According to LC-ωPBE, a Ge dangling bond back-bonded to three Ge atoms near the GeO2/Ge(001) interface (0.9 Å into the Ge from interface 1, total charge 0, reaction: Ge• + H2O → Ge-OH + H) (remark: one path at one site in one model; the bonds that change differ from those named; the released atom ends up bonded, not free; an end point may not be fully relaxed; may include a change elsewhere in the stack; the path dips below its end; not checked against measurements) has a FS energy referenced to the separated reactants, neutral dangling bond and gas-phase H2O of 1.23 eV.